First-principles data

| formula | symmetry | case | method | remark | maximum host-atom displacement [Å] |
|---|---|---|---|---|---|
| rock-salt HfN | Fm-3m | neutral N interstitial, 32-atom cell | DFT-PBE | - | 0.330 |
| MgH2 | Imma | neutral O interstitial, 72-atom cell | DFT-PBEsol | - | 1.327 |
| GeSi₁₄C | P3m1, #156 | neutral Si vacancy defect (site 6 of 14), 48-atom cell | DFT-PBEsol | - | 0.338 |
| Y₃Si₂I | P3̄m1, #164 | neutral interstitial Si, 24-atom cell | DFT-PBEsol | - | 2.298 |
| Co₃O₄ (cobaltosic oxide) | Fd3̄m, #227 | neutral H interstitial, 28-atom cell | DFT-PBEsol | doubtful | 0.342 |
| ordered Mg₀.₅Zn₀.₅O | Cmmm, #65 | neutral interstitial Mg, 32-atom cell | DFT-PBEsol | - | 1.241 |
| NiBrI | R3m, #160 | neutral H interstitial, 24-atom cell | PBE+D3(BJ) | - | 0.439 |
| open-framework elemental silicon (Si24) | - | neutral interstitial Si, 36-atom cell | DFT-PBE | - | 2.621 |
| TiMoN₂ | P3̄m1, #164 | neutral H interstitial, under +0.5% of biaxial strain in the (0001) plane, 36-atom cell | DFT-PBE | - | 0.085 |
| Mo₃ReS₇Te | P3m1, #156 | neutral F interstitial, 36-atom cell | r2SCAN+D3(BJ) | - | 0.237 |
| MgHg₃Zn₂S₆ | P3m1, #156 | neutral interstitial S, 36-atom cell | DFT-PBE | - | 1.099 |
| wurtzite gallium monoarsenide | - | neutral Li interstitial, 36-atom cell | DFT (LDA) | - | 0.105 |